LaBiCu2O2Te2 (P4mm) | r2SCAN | distance to the next valence band 0.00 eV
C5H11MnNO6 (Cc) | HSE06 | sizes of the largest moments within atomic spheres (Mn) 4.28 μB
Ca2MgGa3Al4 (P-4m2) | r2SCAN | states at the Fermi level 0.22 per eV per atom
MgRhGe2 (Cmcm) | r2SCAN | interband ε2 (0.5 eV) 47 | interband ε2 (0.75 eV) 33 | interband ε2 (1 eV) 22 | interband ε2 (1.25 eV) 23 | interband ε2 (1.5 eV) 27 | interband ε2 (2 eV) 21
MoPt14Zn (P4/mmm) | r2SCAN | interband ε2 (0.5 eV) 157 | interband ε2 (0.75 eV) 103 | interband ε2 (1 eV) 94 | interband ε2 (1.25 eV) 69 | interband ε2 (1.5 eV) 53 | interband ε2 (2 eV) 29
HfZrP2 (P-6m2) | r2SCAN | bulk modulus 147 GPa
La2YMg6 (P6/mmm) | r2SCAN | reflectance (450 nm) 65 % | reflectance (550 nm) 70 % | reflectance (633 nm) 66 % | reflectance (650 nm) 66 %
Zr8C3ON3 (R-3m) | r2SCAN | volume 13 Å³/atom